Calculated properties

With r2SCAN+rVV10, we obtain for C15 Laves phase BaPt$_{2}$ a cell volume per atom of 20.9 Å³ per atom.
Calculations on CaSc$_{2}$O$_{4}$ (space group P2$_{1}$/m, #11) with PBEsol yield a calculated band gap E$_{g}$ of 3.87 eV.
With PBEsol, we obtain for ScPd2Ag (space group P4/mmm) a Debye temperature from elastic wave velocities of 335.9 K.
With HSE06, we obtain for InGa$_{4}$As$_{2}$N$_{2}$Sb (space group Cm, #8) an average DOS within approximately ±0.4 eV of the Fermi level of 0.067 states/eV per atom.